As measured, ZrSi2 (Cmcm) has a formation enthalpy of -159 kJ/mol (C49, 298 K). At the RPBE//rev-vdW-DF2 level, ZrSi2 [Cmcm] shows a formation energy of -0.63 eV/atom.
According to RPBE//rev-vdW-DF2, Br–H bond cleavage in adsorbed HBr, leaving Br* and H*, on Al₃Ti(110) with Al termination (remark: not checked against measurements) has a reaction energy (each species adsorbed separately) of -1.21 eV.
According to r²SCAN+rVV10, polar o-Hf₀.₅Zr₀.₅O₂ with 6.25% of the cations replaced by Ge (film orientation (111), biaxial strain 0%, one Hf₁₅Zr₁₅Ge₂O₆₄ SQS, switching path: uniform, polar ↔ spacer layer swap) (remark: another path to the same state is lower) has a volume per cation site (at the transition state) of 34.70 Å³ and a theoretical band gap (at the transition state) of 4.67 eV.
At the CCSD(T) with measured sublimation enthalpies and rev-vdW-DF2's formation energy of the solid level, the reaction RuCl2(CO)3(g) + 3 [Al(CH3)2Cl]2(g) → RuAl2(s) + 4 Al(CH3)Cl2(g) + 3 CO(g) + 8 CH3(g) shows a reaction enthalpy at 298 K of 14.61 eV.
According to r²SCAN+rVV10//rev-vdW-DF2, the sublimation 1/2 Ga2(C3H7S)6(s) → GaC9H21S3(g) (C3H7S has SMILES CC(C)[S-]) (molecular crystal, space group P-1, 1 formula unit per primitive cell, hypothetical packing copied from the Al analogue, an ordered model of a disordered crystal) (remark: the same calculation in rev-vdW-DF2 missed its lab check on differences between like compounds) has a static sublimation energy (no vibrations) of 147.0 kJ/mol and a sublimation enthalpy at 298 K (estimated as the static energy minus 2RT) of 142.0 kJ/mol.
At the unimolecular rate theory on ωB97M(2)//PBE0-D3(BJ) level, gaseous WO2F2 (10 Pa in a N₂ background of 100 Pa) (remark: the same calculation in ωB97M-V missed its lab check on main-group rates) shows a log10 of an upper bound on the total one-step unimolecular decomposition rate in s⁻¹ (100 °C) of -63.3, a log10 of an upper bound on the total one-step unimolecular decomposition rate in s⁻¹ (200 °C) of -46.5, a log10 of an upper bound on the total one-step unimolecular decomposition rate in s⁻¹ (300 °C) of -35.6 and a log10 of an upper bound on the total one-step unimolecular decomposition rate in s⁻¹ (400 °C) of -28.1.
At the LAK on r²SCAN geometries level, an In atom (bonded to 6 O; 3.25 Å from the defect) at interstitial H (charge -1; as H on metal; nearest metals In at 1.9 Å, In at 2.0 Å, In at 2.9 Å, In at 3.0 Å and In at 3.2 Å) in In₂O₃ with an amorphous structure (remark: such values missed their lab check, which had only other elements; a learned potential made the glass; usually not the lowest form at this charge) shows a quadrupole coupling C_Q of ¹¹⁵In of -296 MHz.
At the rev-vdW-DF2 level, the reaction MoO2(NH2)Cl* → MoO2(HCl)(NH)* on Mo/N-terminated β-Mo2N(001) (remark: this method puts whole depositions too far uphill) shows a reaction energy (each species adsorbed separately) of 2.71 eV.